Within r2SCAN+rVV10, a surface Si atom (bonded to 3 Co and Si, and to N of the adsorbate; 0.1 Å above the adsorbate-free surface's top heavy atom) beside reacted SiH3(NEt2) (split into C4H12NSi (on Co and Si) and H (on Co and Si)) on adsorbate-free (111) surface of CoSi2 with Si/Co/Si as its top three atomic layers (areal coverage of 0.91 per square nanometer) (remark: other products may be lower) is found to have a shortest Si-Co bond distance of 2.27 angstrom, a longest Si–Co bond of 2.32 angstrom, a Si–Si bond length of 2.61 angstrom and a length of the Si-N bond to the adsorbed species of 1.97 angstrom.